We ran MS2 on InGaAlSb3 (P3m1) (remark: doubtful: the gap is so narrow that the bands may be crossed or inverted) and found that its computed min. direct gap is 0.129 eV.

When Al5As2Sb3 (I-4m2) (under biaxial strain of +1.5% in the (001) plane) is calculated with HSE06, the computed min. direct gap is 1.401 eV.

When HfZrO4 (Pmmn) is calculated with PBEsol (remark: without LO-TO splitting), the highest-frequency Γ mode without LO–TO splitting is 663 cm⁻¹.

We ran PET-OMat-S (machine-learned potential) on RuCoNiSi6 (Imm2) and found that its Voigt–Reuss–Hill shear modulus is 43.65 GPa and its VRH Young's modulus is 120.2 GPa.

When SnGeSb4Te8 (R-3m) is calculated with rev-vdW-DF2, the V/N is 31.9 Å3/atom.

When alpha-Fe2O3 is calculated with revPBE (remark: doubtful: the run may have ended in a false, metastable or unconverged electronic or spin state), the maximum spin magnetic moment on a single atom is 3.596 Bohr magnetons. Experiment gives it an ordered moment of 4.9 μB (α, for Fe, 4.2 K).

We ran r2SCAN on In3As2Sb (Cm) and found that its formation energy is -0.32 eV per atom.

When AgS (Pnma) is calculated with HSE06@PBE, the computed E_gap is 1.68 eV.

When RuCoPtSi6 (Imm2) (under biaxial strain of +0.5% in the (100) plane) is calculated with PBE, the maximum first-shell bond length around ruthenium is 2.464 Å and the out-of-plane strain ε⊥ for the (100) orientation is -0.645 %.

When MnFeV2O7 (C2) is calculated with HSE06, the net magnetic moment μ is 0.82 μB per atom.

When Ga2AlBN4 (Pm) is calculated with LDA, the V/N is 9.4 Å3/atom.

When a sheet of Mo2SSe3 (+1.6% uniaxial strain along a shortest lattice vector) is calculated with PBEsol, the energy difference ΔE with respect to the unstrained lattice is 2.573 meV atom⁻¹ and the σ2D (uniaxial, tensile positive) is 1.766 N/m.

We ran PBE+D3(BJ) on WMo3S5Se3 (Cm) (under biaxial strain of +1.6% in the (100) plane) and found that its V/N is 18.7 Å3/atom.

When YInZr2N4 (Cmmm) is calculated with PBEsol, the N(E) within ~0.2 eV of EF is 0.234 states/eV per atom.

We ran LDA on Cd3Mg4S4Se3 (R3m) (under biaxial strain of -2.4% in the (11-20) plane) and found that its hole effective mass mh* harmonically averaged over directions is 0.442 m_e.

We ran MACE-MPA-0 (machine-learned potential) on ZnSnO2 (P21/m) (remark: doubtful: it includes the strain energy of another functional's geometry) and found that its formation energy is -1.32 eV per atom.